{"formula": "TiRh", "sg": "P-6m2", "case": "(11-20) surface, 5.7 Å film", "xc": "PBE", "remark": "doubtful: it includes the strain energy of another functional's geometry", "surface energy σ [J/m^2]": 1.63}
{"formula": "chalcopyrite copper indium diselenide", "case": "(110) slab, 4.1 Å slab", "xc": "PBE+D3", "remark": "doubtful: it includes the strain energy of another functional's geometry", "surface energy σ [J/m^2]": 0.51}
{"formula": "AlIn2N3", "sg": "Imm2, orthorhombic", "case": "(010) slab, 5.1 Å slab", "xc": "PBEsol", "surface energy σ [J/m^2]": 1.74}
{"formula": "ordered Cd0.5Zn0.5Se", "sg": "Cm, monoclinic", "case": "(010) slab, 8.3 Å slab", "xc": "PET-OMAD-S+D3(BJ) (machine-learned potential)", "surface energy σ [J/m^2]": 0.54}
{"formula": "TiCd", "sg": "P4/nmm", "case": "(100) surface, 7.2 Å film", "xc": "PBE", "surface energy σ [J/m^2]": 1.52}
{"formula": "TaBiTe4", "sg": "Pmn2_1, orthorhombic", "case": "(100) slab, 7.8 Å slab", "xc": "PW91", "remark": "doubtful: it includes the strain energy of another functional's geometry", "surface energy σ [J/m^2]": 0.16}
{"formula": "SnCSi6", "sg": "R3m, rhombohedral", "case": "(11-20) slab, 11.2 Å slab", "xc": "PET-OMat-S (machine-learned potential)", "surface energy σ [J/m^2]": 0.93}
{"formula": "rock-salt NaCl", "sg": "Fm-3m", "case": "(110) surface, 14.1 Å film", "xc": "WC", "remark": "doubtful: it includes the strain energy of another functional's geometry", "surface energy σ [J/m^2]": 0.33, "measured": "NaCl (Fm-3m): surface energy 0.3 J/m² (single crystal)"}
{"formula": "B20 ruthenium monosilicide", "case": "(001) slab, 16.6 Å slab", "xc": "MACE-MPA-0 (machine-learned potential)", "surface energy σ [J/m^2]": 2.04}
{"formula": "wurtzite magnesia", "sg": "P6_3mc, hexagonal", "case": "(11-20) slab, 5.0 Å slab", "xc": "PET-OMAD-S (machine-learned potential)", "surface energy σ [J/m^2]": 1.49, "measured": "MgO (Fm-3m): surface energy 1.2 J/m² (experimental)"}
{"formula": "delta-WN", "sg": "P-6m2", "case": "(11-20) surface, 10.0 Å film", "xc": "LDA", "remark": "doubtful: it includes the strain energy of another functional's geometry", "surface energy σ [J/m^2]": 2.29}
{"formula": "AgInTe2 (silver indium telluride)", "sg": "R-3m, rhombohedral", "case": "(11-20) slab, 6.3 Å slab", "xc": "r2SCAN", "remark": "doubtful: it includes the strain energy of another functional's geometry", "surface energy σ [J/m^2]": 0.46}